| formula | space group | case | method | calculated energy gap [eV] |
|---|---|---|---|---|
| Ba3BN3 | P4/mmm | - | HSE | 1.34 |
| Li4Nb3O6F3 | P-62m | spin polarization neglected | r²SCAN | 0.42 |
| Na4CdAs2 | R-3m | - | DD-RSH-CAM with spin-orbit coupling | 1.43 |
| MgZnBe4N4 | R3m | - | an optimally tuned hybrid with spin-orbit coupling | 3.94 |
| RbBiMgPdO6 | P312 | - | HSE | 3.55 |
| PaOF3 | C2/m | - | HSE | 5.11 |
| Li2Mg3SnTe2 | P3m1 | - | HSE | 1.23 |
| CsHP2O6 | C2 | - | DD-r2SCANH with spin-orbit coupling | 10.37 |
| LaBiI6 | P-6 | - | r2SCAN+rVV10 | 2.07 |
| Cs2P2Se6 | Immm | - | HSE | 1.81 |
| YNBr | C2/m | - | r2SCAN+rVV10 | 0.87 |
| disilicon dinitride oxide | I4/m | spin polarization neglected | r²SCAN | 5.52 |